Computed values

monoclinic GeSnS$_2$Se$_2$ in Cm, #8 by HISS -> calculated E$_g$ 1.30 eV
rhombohedral Pt$_3$Pd$_5$ in R$\bar{3}$m, #166 by PET-OMAD-S (machine-learned potential) -> modulus of rigidity (Hill average) 51.78 GPa, VRH-averaged elastic modulus E 144.6 GPa, elastic stiffness coefficient c$_{11}$ 322.0 GPa, elastic stiffness coefficient c$_{12}$ 194.7 GPa, elastic stiffness coefficient c$_{13}$ 180.3 GPa, elastic stiffness coefficient c$_{33}$ 331.1 GPa
monoclinic TaNbVN$_3$ in Cm, #8 by PET-OMAD-S (machine-learned potential) -> lowest optical phonon frequency at Γ (imaginary shown as negative) 199.0 cm-1
cubic MnIrCoGe in F$\bar{4}$3m, #216 by HSE06 -> formation enthalpy -0.47 eV atom⁻¹
monoclinic KNaNb$_2$O$_6$ in Pm, #6, (001) biaxial strain, ε$_∥$ = -2.25%, ε$_⊥$ = 0 by r2SCAN -> average nearest-neighbor distance 2.024 angstrom, shortest Na nearest-neighbour distance 2.473 angstrom, maximum first-shell bond length around sodium 3.123 angstrom
orthorhombic PdPtAu$_2$Cu$_2$In$_2$ in C222, #21 by PBEsol -> formation enthalpy -0.24 eV atom⁻¹
Sn3Si2C3 in Fmm2 by LDA (remark: doubtful: it includes the strain energy of another functional's geometry) -> formation enthalpy 0.66 eV atom⁻¹
triclinic HfZrSSe$_2$Te in P1, #1 by rVV10 -> modulus of rigidity (Hill average) 19.63 GPa, VRH-averaged elastic modulus E 48.58 GPa, ω$_{max}$(Γ) of the simulation cell 279.0 cm-1, mixing enthalpy with respect to Pm Zr$_2$SSe$_2$Te and Pm Hf$_2$SSe$_2$Te 0.119 meV per atom, Poisson's ratio from the Hill-averaged bulk and shear moduli 0.237